CF3C2H4SH adsorbed on amorphous SiO2 with 4.1 OH per nm² (1.45 nm² cell, gas at 10 Pa) was studied in transition-state theory on rev-vdW-DF2//r2SCAN+rVV10 (remark: not checked against measurements; one patch of a glass that a learned potential made; the slab has a lower form), where its base-10 logarithm of the equilibrium fractional coverage of the intact adsorbate at 250 °C, without reactions equals -7.5. WCl5 adsorbed on a full inhibitor layer of acetylacetone (enol) (bound by Hacac + NH2* → C5H7O2* + NH3; 3.4 per nm²), less one molecule per cell, on a-Si3N4 surface bearing 4.3 NH2 groups and 4.3 NH groups per nm² (surface cell area 1.16 nm², p = 10 Pa) was studied in transition-state theory on rev-vdW-DF2//r2SCAN+rVV10 (remark: not checked against measurements; one patch of a glass that a learned potential made; the slab has a lower form; with estimated vibrations), where its base-10 logarithm of the equilibrium fractional coverage of the intact adsorbate at 400 °C, without reactions equals -2.8. Within transition-state theory on rev-vdW-DF2//r2SCAN+rVV10, bis(ethylcyclopentadienyl)ruthenium adsorbed on a full inhibitor layer of butylamine (bound by BuNH2 → C4H10N* + ½ H2; 2.5 per nm²) on pristine Ru(0001) (surface cell area 1.57 nm², p = 10 Pa) (remark: not checked against measurements; with estimated vibrations) is found to have a base-10 logarithm of the equilibrium fractional coverage of the intact adsorbate at 250 °C, without reactions of -7.9. Within transition-state theory on rev-vdW-DF2//r2SCAN+rVV10, HfCl4 adsorbed on a full inhibitor layer of trimethylamine (bound by NMe3 → C3H8N* + ½ H2; 3.4 per nm²), less one molecule per cell, on pristine W(110) (surface cell area 1.48 nm², p = 10 Pa) (remark: not checked against measurements; with estimated vibrations) is found to have a base-10 logarithm of the equilibrium fractional coverage of the intact adsorbate at 250 °C, without reactions of -8.8.